Simulation summary

PBE+D3(BJ) gives an isolated sheet of ordered Hf0.5Zr0.5S2 (space group C2/m) (1 layer) a cleavage energy of 0.40 J/m^2. HSE06 predicts that an isolated sheet of GeCrTe3 has a calculated Eg of 0.96 eV. rev-vdW-DF2 gives an isolated sheet of alpha-MoO3 (space group Pnma) (1 layer) an average nearest-neighbor distance of 1.769 Å, a height difference Δz between the highest and lowest atoms of 6.321 Å, an a of 3.688 Å and a unit-cell parameter b of 3.876 Å. GLLB-SC gives an isolated sheet of BiSb3Se6 (space group Cm) (1 layer) a calculated Eg of 1.27 eV. PBEsol predicts that an ordered Al0.2Sc0.8N(100) slab (space group I4/m) (6.9 Å film) has a VBM depth below vacuum of 3.64 eV. PET-OMat-S (machine-learned potential) gives Al3InPAs2Sb (space group Amm2) a V/N of 20.6 Å^3/atom. PBE gives an isolated sheet of NbSnS4 (space group C2/m) (1 layer) (remark: doubtful) a WF of 5.59 eV. PBEsol predicts that a HgZnSSe(11-20) slab (space group P3m1) (4.0 Å film) has a surface energy σ of 0.20 J/m^2. PW91 predicts that a thin film exposing the (111) face of Fe3Pt (about 9 Å thick, with Mn for the outermost Fe) has a net magnetization of 2.51 μB/atom. PBE gives a Ta2O5(010) slab (space group Cmmm) (19.5 Å film) (remark: doubtful: it includes the strain energy of another functional's geometry) a surface energy σ of 0.61 J/m^2. PBE gives W2B (space group I4/mcm) an a of 5.581 Å, a c of 4.782 Å, a volumetric mass density of 16.88 g cm⁻³, an average nearest-neighbor distance of 2.391 Å and a shortest interatomic contact of 2.391 Å. When it is measured, a = 5.567, c = 4.744 Å (CuAl2 type, X-ray powder diffraction) and the density is 17.14 g/cm³ (γ, tetragonal). optB88-vdW gives a neutral sulfur-site vacancy in PbSnSSe (space group Pmm2) (32-atom cell, from the pure elements) (remark: doubtful: it includes the strain energy of another functional's geometry) a ΔEf of 2.20 eV.